formula	space group	system	theory	remark	result
adatom of O on free-standing monolayer ZrNCl (β)	-	-	rev-vdW-DF2	-	most stable charge state for EF at midgap 0.00 e
W6 adsorbed on CH3-terminated α-cristobalite SiO2(101) (4.9 Si-CH3/nm²)	-	best structure from the search, no reaction with the substrate	r2SCAN+rVV10	this method missed its lab check; rests on an intact structure that is metastable against reacting with the surface	energy released per atom when isolated adatoms aggregate into the cluster (positive if exothermic) 4.14 eV; detachment energy of one atom to an isolated adatom 5.68 eV; formation energy per atom with respect to bulk metal 3.89 eV; average energy per atom needed to remove all atoms of the cluster from the surface to vacuum as free atoms 4.47 eV; E_4 + E_2 − EN (adsorbed clusters, N the total number of atoms) 7.67 eV; E_3 + E_3 − EN (adsorbed clusters, N the total number of atoms) 8.47 eV
reaction Cu(cyclo[CCH2CH2CHCHCH2CH2CH])(hfac)* → Cu(hfac)* + cyclo[CCH2CH2CHCHCH2CH2CH]* on Al-terminated θ-CuAl2(001)	-	hfac: hexafluoroacetylacetonate	optB88-vdW//rev-vdW-DF2	the same calculation in rev-vdW-DF2 missed its lab check; the surface itself rearranges; the saddle has no imaginary mode on a rigid slab	activation energy from the adsorbed reactant 1.01 eV
In-Ga-Zn oxide (amorphous, 4:1:1 metal atomic ratio)	-	In atom (neighbours O at 2.07, 2.11, 2.16, 2.20 and 2.46 Å; nearest metal In at 3.05 Å; 2.33 Å from the defect) at an O vacancy (charge +1; the missing O was bonded to 4 In; nearest metals In at 2.2 Å, In at 2.3 Å, In at 2.5 Å, In at 2.7 Å and Ga at 3.3 Å)	HSE06 on r2SCAN geometries	a learned potential made the glass; it may ionize in a larger cell; this form is never the stable one in HSE06	s-channel spin population in the atom's projector augmented-wave sphere 0.050 electrons; p component of the local spin magnetization in the PAW sphere 0.029 electrons; d spin density integrated over the atom's PAW sphere 0.008 electrons
Gd/Nb co-doped orthorhombic Pbcn HfO2 with 6.25% Gd and 6.25% Nb on the cation sites	-	relaxed lattice parameters and positions (zero stress), one Hf28Gd2Nb2O64 SQS, no configurational averaging	r2SCAN+rVV10	-	average QTAIM atomic charge of Gd 2.23 e; average QTAIM atomic charge of Hf 2.74 e; average QTAIM atomic charge of Nb 2.90 e; average QTAIM atomic charge of O -1.36 e
Ta	Im-3m	Be on Ta's site	RPBE	the same calculation in PBEsol missed its lab check	trace of the relaxation volume tensor -7.0 Å^3; biaxial strain coefficient of the formation energy, (110) plane, tensile strain positive 80 meV/%; ∂E_form/∂ε for [100] uniaxial loading with free lateral relaxation, tensile strain positive 20 meV/%
single gas-phase pair of neutral O and Te atoms	-	b = 0 trajectory on the lowest electronic state found, as a function of relative translational energy	scalar-relativistic PBE0	not checked against measurements	apsis of the collision at 1 eV 1.446 angstrom; apsis of the collision at 3 eV 1.401 angstrom; apsis of the collision at 10 eV 1.297 angstrom; apsis of the collision at 30 eV 1.145 angstrom; apsis of the collision at 100 eV 0.925 angstrom; apsis of the collision at 300 eV 0.688 angstrom
gaseous Ru(chd)(CO)2	-	name: dicarbonyl(1,3-cyclohexadiene)ruthenium	binary-encounter-Bethe (BEB) theory on Hartree-Fock orbitals with an ωB97M-V threshold	not checked against measurements; Hartree-Fock's electronic state may differ from DFT's	electron-impact ionization rate constant (Maxwellian EEDF, Te = 2 eV) 8.2e-16 m³/s; electron-impact ionization rate constant (Maxwellian EEDF, Te = 3 eV) 5.4e-15 m³/s; electron-impact ionization rate constant (Maxwellian EEDF, Te = 5 eV) 3.2e-14 m³/s; electron-impact ionization rate constant (Maxwellian EEDF, Te = 10 eV) 1.6e-13 m³/s